Calculated properties

CH2OH on Rh(211) at an initial Cp coverage of 1.7 nm⁻², 1.78 nm² surface supercell; optB88-vdW//rev-vdW-DF2 (remark: the same calculation in rev-vdW-DF2 missed its lab check on clean surfaces; the search may have missed a lower arrangement of the layer; the clean surface's cell may differ in width); change in adsorption energy from the clean surface (positive if weaker): 0.09 eV
CH3CHOH on Ru(0001) precovered with C7H11 (2,4-dimethylpentadienyl) at 1.3 per nm², 1.59 nm² cell, dmpd: 2,4-dimethylpentadienyl; rev-vdW-DF2 (remark: this method missed its lab check on clean surfaces; the clean surface's cell may differ in width); change in adsorption energy from the clean surface (positive if weaker): 0.13 eV
NH2 adsorbed on Mo(321) precovered with 1.2 C6H6 per nm², 1.67 nm² cell; optB88-vdW//rev-vdW-DF2 (remark: the same calculation in rev-vdW-DF2 missed its lab check on clean surfaces; the clean surface's cell may differ in width); change in adsorption energy from the clean surface (positive if weaker): 0.02 eV
COOH adsorbed on Ir(211) precovered with 1.6 (MeCp) per nm², 1.82 nm² cell; rev-vdW-DF2 (remark: this method missed its lab check on clean surfaces; the clean surface's cell may differ in width); change in adsorption energy from the clean surface (positive if weaker): -0.01 eV